Ta10W in C2/m by r²SCAN → hyperbolic bandwidth 0.00 eV